Task: estimate the LDA result for TlBi (P63/mmc).
Answer: magnetization M 0.00 μB per atom

Q: What does HSE06 give for triclinic NiV2O6 (remark: without scattering by spins)?
A: The a-axis lattice thermal conductivity at 300 K (BTE, HSE06) is 4.61 W/m·K, the lattice thermal conductivity along the b axis at 300 K from the Boltzmann transport equation with HSE06 is 4.34 W/m·K, the κ_L along c at 300 K (HSE06, phonon BTE) is 4.56 W/m·K, the average lattice thermal conductivity without isotope scattering at 300 K from the Boltzmann transport equation using HSE06 is 4.46 W/m·K and the BTE-calculated κ_latt in the direction of easiest heat flow at 300 K (DFT-HSE06) is 5.52 W/m·K.

Task: estimate the r²SCAN result for Sc6SeS4 (C2/m).
Answer: density 3.76 g/cc, energy above the lowest-energy combination of other phases 31 meV per atom, cohesive energy 5.36 eV/atom and DOS at the Fermi level 0.50 per eV per atom

Q: What does r²SCAN give for a (100)-oriented HfNb4Mo surface (No. 51)?
A: The γ_surf is 2.22 J/m².

Q: What does r²SCAN give for TaWN2 (No. 187)?
A: The cell volume per atom is 10.5 Å³/atom.

Task: estimate the r²SCAN result for Sc2Hf5N8 (No. 139).
Answer: lowest principal plasma energy 4.80 eV, plasma frequency anisotropy ω_p,mid/ω_p,max along the principal axes 1, integrated solar absorptance A_sol of an optically flat surface 50 %, T_vis (daylight, 10 nm thick film) 87 %, plasmonic figure of merit −ε′/ε″ at 633 nm 0.00 and 633 nm reflectivity 11 %

Task: estimate the r²SCAN result for Li2SiS3 (No. 36).
Answer: bulk modulus 40 GPa

Q: What does r²SCAN give for a (001)-oriented La2AlO4 surface (No. 139)?
A: The E_vac − E_F is 2.88 eV.